Simulation summary

Ba2 Ir1 La1 [R3m, no. 160] by r2SCAN -> average QTAIM charge of Ba 0.49 e, average QTAIM charge of La 0.96 e, average QTAIM charge of Ir -1.94 e